First-principles data

DFT (PBEsol) gives Al<sub>3</sub>AsNP (space group Imm2, no. 44) a lowest optical phonon at the zone centre (negative if imaginary) of 95.87 cm⁻¹.
SevenNet-0 (machine-learned potential) gives Mg3SSeTe (space group P3m1) a lowest optical phonon at the zone centre (negative if imaginary) of 49.08 cm⁻¹.